DFT results

Zn(0001) bonded to AlN(11−20) by r²SCAN+rVV10 => interface distance d_int 2.17 angstrom
Cd(0001) bonded to 4H-structured SiC(10−10) by r²SCAN+rVV10 => interface distance d_int 2.15 angstrom
Os(0001) on TiO2(101) (anatase structure) by r²SCAN+rVV10 => interface distance d_int 1.82 angstrom
Pb(001) bonded to polar orthorhombic hafnia-structured HfO2(210) by r²SCAN+rVV10 => interface distance d_int 2.13 angstrom
Pd(111) on In2O3(0001) (corundum structure) by r²SCAN+rVV10 => interface distance d_int 2.15 angstrom
Na(110) on HfO2(001) (baddeleyite structure) by r²SCAN+rVV10 => interface distance d_int 1.41 angstrom
Fe(110) bonded to Y2O3(110) by r²SCAN+rVV10 => interface distance d_int 2.05 angstrom
Os(0001) bonded to MgF2(101) by r²SCAN+rVV10 => interface distance d_int 2.22 angstrom